Crystal, Symmetry, Case, Method, Result, expt.
YInTe3, #8, -, r2SCAN+rVV10, density 5.52 g/cm³; cohesive energy 3.91 eV/atom, -
Hf2PNSe, R-3m, -, r2SCAN+rVV10, volume 18.2 Å³/atom, -
MoH2F8, #4, -, r2SCAN+rVV10, shear modulus 10 GPa; Young's modulus 25 GPa, -
beryllium silicon nitride, #26, -, r²SCAN, shear modulus 189.4 GPa; Young's modulus 450 GPa, -
PdTe6O13 (11-20) surface, #148, -, r2SCAN+rVV10, surface energy 0.63 J/m2, -
BaMoS4, I41/a, -, r²SCAN, density 3.49 g/cm³; cohesive energy 4.43 eV/atom, -
Ba8Mn3Ta4O24, #164, -, r2SCAN+U, density 7.48 g/cm³; energy above competing phases 55 meV/atom, -
K2SrTe2, #164, -, r2SCAN+rVV10, bulk modulus 22 GPa, -
SrCuZnF7, P21/m, -, r²SCAN, density 4.60 g/cm³; energy above competing phases -17 meV/atom; cohesive energy 4.06 eV/atom, -
Rh4Sb3As, #6, -, r²SCAN, magnetic moment 0.00 μB/atom, -
Ca5P3, #63, -, r2SCAN+rVV10, density 1.85 g/cm³; energy above competing phases 145 meV/atom; cohesive energy 3.86 eV/atom; states at Fermi level 0.18 per eV per atom, -
K2Li10Ca7B48F12, P4/mmm, no spin, r2SCAN+rVV10, calculated band gap 0.00 eV, -
Sr2ZnGeS5, #29, -, r²SCAN, formation energy -1.46 eV/atom, -
silicon tetrafluoride (110) surface, #217, -, r²SCAN, ionization potential 11.07 eV, -
K3BaNb4O12, Im-3m, "u: 3.4, double counting: following, bands: r2scan, kelvin: 600", r2SCAN+DMFT at 600 K with U = 3.4 eV, "magnetic ions' share of the states at the poorer edge of the gap by DMFT, taken as 0 if there is no gap or a wide band sets it 0.00 %", -
beryllium nitride, #224, -, r²SCAN, density 2.75 g/cm³; cohesive energy 5.11 eV/atom, "Be3N2 (cubic, Ia-3): density = 2.71 g/cm³"